Within DFT-HSE06, the (110) facet of Au$_3$Ag$_2$Sn$_2$ (C2/m) (7.6 Å film) (remark: doubtful: the cells may differ in a second way, such as a distortion that only some of them made, so their differences needn't come from the stated change) is found to have a density of states N(E) averaged over approximately E$_F$ ± 0.2 eV of 0.262 states/eV per atom.

Within DFT (LDA), the (110) facet of YScAgZn (F-43m) (9.8 Å film) is found to have a density of states N(E) averaged over approximately E$_F$ ± 0.2 eV of 0.923 states/eV per atom.

Within HSEsol, the (110) surface of eta-Mn3N2 (I4/mmm) (5.9 Å film) (remark: not the ground state) is found to have a work function Φ of 3.61 eV.

Within r2SCAN+SOC, $\mathrm{B_{N}}$ (next to 1 Mo and 5 Ta) in Ta$_3$MoN$_4$ (P2/m) (1 in 16) (remark: doubtful: it includes the strain energy of another functional's geometry) is found to have an energy of substitution of 1.73 eV.